reduced-density amorphous InGaZnO4 (ρ = 4.75 g cm⁻³), O atom (bonded to 3 In and 1 Zn; 3.76 Å from the defect) at an O vacancy (charge +2; the missing O was bonded to 1 In and 2 Ga; nearest metals Ga at 1.9 Å, Ga at 2.0 Å, In at 2.4 Å, Ga at 3.3 Å and Ga at 3.5 Å) / r2SCAN meta-GGA (remark: not checked against measurements; a learned potential made the glass; without the cell's charged background, about 0.2 eV higher per unit of positive charge; with the core hole its sign may differ) / ΔEB(O 1s, initial state) with respect to the pristine-film O average: 0.12 eV / change in the atom's initial-state O 1s binding energy on introducing the defect: 0.16 eV